Computed values

Hf3N4Sc (Pm-3m, no. 221) by DFT (LDA) (remark: doubtful: it includes the strain energy of another functional's geometry) => ΔH_f -2.50 eV per atom
TiMo3N4 (P2/m) by r2SCAN+rVV10 (remark: doubtful: it includes the strain energy of another functional's geometry) => ΔH_f -0.93 eV per atom
SiSn (Pm-3m) by DFT (PBEsol) => ΔH_f 0.37 eV per atom
FeIn2La (Cmmm, no. 65) by MACE-MPA-0 (machine-learned potential) => ΔH_f -0.19 eV per atom
Co3Ni3Sn4S4 (Cm) by DFT (PBEsol) => ΔH_f -0.45 eV per atom
Sc3AlN4 (C2/m) by PET-OMat-S+D3(BJ) (machine-learned potential) => ΔH_f -1.87 eV per atom
Al2GaN3 (P3m1, no. 156) by MS2 (remark: doubtful: it includes the strain energy of another functional's geometry) => ΔH_f -1.11 eV per atom
HfO8Zr3 (P-4m2, no. 115) by DFT (PBE) => ΔH_f -3.48 eV per atom
AuGaSeTe (I2_12_12_1, no. 24) by DFT (LDA) => ΔH_f -0.21 eV per atom
HfO6Pb2Sr (Fm-3m, no. 225) by DFT (PBEsol) => ΔH_f -1.69 eV per atom
TiO (P-6m2) by revPBE (remark: doubtful: it includes the strain energy of another functional's geometry) => ΔH_f -2.24 eV per atom; vs expt.: TiO (phase not stated): formation enthalpy = -543 kJ/mol (298 K)
AlIn2Sb3 (I-4m2, no. 119) by PBE+D3(BJ) => ΔH_f -0.05 eV per atom
O4SiSn (P6_3mc, no. 186) by DFT (PBE) (remark: doubtful) => ΔH_f -1.99 eV per atom
NbS2Se2Sn, two-dimensional crystal by DFT (LDA) => ΔH_f -0.60 eV per atom
Hg4SeTe3 (P-43m, no. 215) by DFT (PBEsol) => ΔH_f -0.15 eV per atom
GeO8Zr3 (Pmm2, no. 25) by DFT (PBEsol) (remark: doubtful: it includes the strain energy of another functional's geometry) => ΔH_f -2.97 eV per atom
C5Ta3W2 (I4/mmm, no. 139) by DFT (PBE) => ΔH_f -0.30 eV per atom
AgPb2 (P6/mmm) by DFT (PBE) => ΔH_f 0.23 eV per atom
rock-salt niobium mononitride by DFT (PBE) => ΔH_f -0.98 eV per atom; vs expt.: NbN (hexagonal): formation enthalpy = -56.8 kcal/mol
PbZn3S4 (P3m1) by DFT (PBEsol) => ΔH_f -0.65 eV per atom
SrCaNb2O6 (P4/mmm) by DFT (LDA) => ΔH_f -3.23 eV per atom
AuSbO2 (R-3m) by MACE-MPA-0 (machine-learned potential) => ΔH_f -0.74 eV per atom
Al4AsP3 (P-43m, no. 215) by AM05 (remark: doubtful: it includes the strain energy of another functional's geometry) => ΔH_f -0.49 eV per atom
LaPbAlNbO6 (P42/mmc) by r2SCAN+rVV10 => ΔH_f -2.86 eV per atom